Within r²SCAN, Ge3N4 in P63/m, no. 176 (β-Si3N4-type structure, in shear on (01-10) along [0001], other stresses relaxed) is found to have a min. Ge-N distance at max. stress (neighbors defined at zero strain) of 1.82 Å and a d_max(Ge–N) at peak stress over pairs that are neighbors at zero strain of 1.89 Å.